DFT results

When Ho2Cu2O5 (Pna21) is calculated with r2SCAN meta-GGA (remark: 4f moments left out), the net magnetic moment μ is 0.00 μB per atom.

When CaCl$_{2}$F$_{8}$ (C2/m) is calculated with r2SCAN meta-GGA, the net magnetic moment μ is 0.00 μB per atom.

When BiCu$_{8}$ (Pmma) is calculated with r2SCAN meta-GGA, the net magnetic moment μ is 0.00 μB per atom.

When Co$_{2}$Sb$_{2}$O$_{5}$ (C2/m) is calculated with r2SCAN+U+rVV10, the net magnetic moment μ is 0.00 μB per atom.

When CuNiV$_{2}$Si$_{2}$ (Pmc2$_{1}$) is calculated with r2SCAN meta-GGA, the net magnetic moment μ is 0.00 μB per atom.

When FeRhO$_{6}$S (Fddd) is calculated with r2SCAN+U+rVV10, the net magnetic moment μ is 0.00 μB per atom.

When Sc$_{2}$CuTe$_{2}$F$_{4}$ (I4mm) is calculated with r2SCAN+rVV10, the net magnetic moment μ is 0.00 μB per atom.

We ran r2SCAN meta-GGA on Ta$_{3}$ScN$_{6}$ (Pmc2$_{1}$) and found that its net magnetic moment μ is 0.00 μB per atom.